At the one-shot HSE06 on r2SCAN+rVV10 orbitals and geometries level, a freestanding (001)-oriented antipolar Pbca ZrO2 thin film with a thickness of 6 cation layers (indexed on a 10.1 × 5.3 × 5.1 Å cell, bare, doped with 1 Si for Zr per 53 Å² cell, dopants in the second cation layer) (remark: the same calculation in r2SCAN+rVV10 missed its lab check) shows a silicon segregation energy ΔE_seg (zero at the film center, negative = more stable) of -1.387 eV per Si.